With DFT-r2SCAN, we obtain for CaMgIn in Pnma a shear modulus of 18.9 GPa, a Young's modulus of 48.6 GPa, a Poisson ratio of 0.28, a density of 3.61 g/cm³, a hydrostatic bulk modulus of 36.4 GPa and a universal anisotropy index of 1.0.